SiO2 (I4_1/amd) was studied in non-SCC DFTB (tight binding), where its energy relative to the C2/c phase equals 314.1 meV/atom.